crystal  case  theory  remark  harmonic wavenumber of the band's lowest mode [cm-1]  harmonic wavenumber of the band's highest mode [cm-1]  harmonic wavenumber (as seen by a field normal to the surface) [cm-1]  harmonic wavenumber (as seen by a field parallel to the surface) [cm-1]
α-cristobalite SiO2(101) with 4.9 single silanols per nm²  band of the antisymmetric C-H stretch of CH3 bonded to O (2 modes per cell) at the reacting site after the step O-H* + Hf(MeCp)2Me(OMe) → O-Hf(MeCp)Me(OMe)* + MeCpH, 1.6 nm² cell  r²SCAN+rVV10  such values missed their lab check in r2SCAN+rVV10; the product may have lower forms  3058  3077  3058  3076